[HSE06 hybrid DFT] V_O near the a-Al2O3/a-In3GaZn2O8 interface, 3-coordinated site (all Al) in amorphous Al2O3, 0.4 Å away from interface 1 (remark: one site in one model; not converged with the cell's size; a lower structure may be missing; this method missed its lab check): U_eff (q = +1) = -2.23 eV
[ωB97M-V/SMD//B3LYP-D4 with no outer waters] reaction of [WO4]²⁻ with H2O2 in water to give [WO3(O2)]²⁻ and H2O, ligand, in any protonation state: peroxide (remark: not checked against measurements, and ωB97M-V/SMD's mean absolute error on binding constants is 8.1 log units): logarithmic equilibrium constant log K at 25 °C = 2.8, standard free energy of reaction (ΔG°_r, 25 °C) = -16.2 kJ/mol